First-principles data

cyclo[C(CH3)(O)CHCCHCH] adsorbed on Rh(100) was studied in rev-vdW-DF2, where its shortest bond from adsorbate O to surface Rh equals 2.09 Å, its shortest bond from adsorbate C to surface Rh equals 2.05 Å, its longest C-C bond length within the adsorbate equals 1.55 Å and its C-O bond length within the adsorbate equals 1.48 Å.